Simulation summary

Within r²SCAN molecular dynamics, the recoil ejection of SiF from the surface of Si(100)-2×1 passivated with one OH/H pair per dimer, OH aligned along one side of the row, after OH-to-F exchange at 0.8 nm⁻² (single trajectory, recoil energy 8.701 eV, whole SiF group kicked along the outward surface normal, 3 Si–Si bonds to the surface, group's Si atom 2.11 Å below the topmost atom, 1.18 nm² cell, 0 K) is found to have a rise of the SiF (at 101.8 fs) of 3.53 Å and a rise of the SiF (at 128.8 fs) of 4.02 Å.